Simulation summary

gallium dangling bond back-bonded to three N atoms with an Cl atom added, near the interface of SiO2 on the polar faces of Al0.25Ga0.75N, cation-polar (0001) Al0.25Ga0.75N/SiO2 interface #1, site 0.6 Å into Al0.25Ga0.75N / HISS (remark: one site in one model; the site was built around H, so may be tight; a lower structure may be missing; the passivant also bonds to other atoms; a nearby site is lower; a lower state of another sort isn't counted; not checked against measurements) / Cl binding energy at fixed charge state q = -1 (free-atom reference, positive = bound) 3.27 eV